DFT results

- layered antiperovskite Li7O2Br3 (I4/mmm): PBEsol theoretical largest energy gap near the Fermi level 4.448 eV, theoretical energy gap between occupied and unoccupied states 4.448 eV
- Pt3S2Se2Te2 (P3m1), As substituting for Se (site 1 of 2), 1 in 8: r2SCAN+D3(BJ) unit-cell parameter a 3.789 Å, lattice parameter c 15.21 Å, average distance from the impurity site to the 3 nearest atoms 2.521 Å, per-atom volume change ΔV/V0 -1.215 %
- HfGeO₄ (I4₁/amd): rSCAN theoretical energy band gap 5.1 eV
- InGa3AsSb3 (R3m), (11-20) surface, 8.6 Å film: r2SCAN VBM depth below vacuum 4.9 eV
- Li2TeI6, sheet: PBEsol VBM depth below vacuum 6.4 eV
- PdSe (P4₂/mmc), (101) surface plane, 6.3 Å thick: HSE06 EA 4.7 eV
- W₂P₃ (C2/m), (100) surface plane, 10.4 Å thick: PBEsol surface formation energy 1.2 J m⁻²
- In4Al2P3SbAs2 (R3): HSE06 (remark: doubtful: it includes the strain energy of another functional's geometry) ΔE_mix vs. R3 In₄Al₂P₃As₃ and R3 In₄Al₂P₃Sb₃ 6.951 meV/atom
- LiCdBO₃ (P1̄), (110) surface plane, 13.1 Å thick: r2SCAN EA 2.5 eV
- IrCo₂Al₄ (R3̄m), (0001) surface plane, 6.5 Å thick: vdW-DF surface formation energy 1.7 J m⁻²
- CuIn2AsTe2 (I-4m2), neutral As vacancy, 30-atom cell: HSE06 theoretical largest energy gap near the Fermi level 0.547 eV, theoretical energy gap between occupied and unoccupied states 0.000 eV
- Ba2SrCa (P4mm), neutral Ba-on-Ca antisite, 32-atom cell: PBEsol density of electronic states g(E) within roughly 0.4 eV on either side of the Fermi level 1.376 states/eV per atom
- ScHfZrAl3 (Imm2): HSE06 (remark: doubtful: it includes the strain energy of another functional's geometry) formation energy -0.4 eV per atom
- L12 CrPt3 (Pm-3m): PBEsol+DMFT largest paramagnetic-state d-shell local moment at long times 3.504 μB, largest equal-time local magnetic moment of any d shell 3.753 μB
- Ti₅Pt₃ (P6₃/mcm), neutral V(Ti) (15-fold site), 32-site supercell, μ_Ti at the Ti-rich limit: SOGGA (remark: doubtful: it includes the strain energy of another functional's geometry) defect formation enthalpy ΔHf 3.7 eV
- In₅GaP₃As₃ (Pm), neutral Ga(P) (site 2 of 3), 24-atom simulation cell: HSE06 theoretical energy gap between occupied and unoccupied states 0.000 eV